compound  symmetry  functional  remark  ΔE$_{mix}$ vs. Fm$\bar{3}$m Li$_2$NaPb and Fm$\bar{3}$m Li$_2$NaHg [meV/atom]
Li8Na4Hg3Pb  Pm-3m  r²SCAN  doubtful  8.651
PbHgNa$_2$Li$_4$  P4/mmm, #123  AM05  doubtful: it includes the strain energy of another functional's geometry  -2.152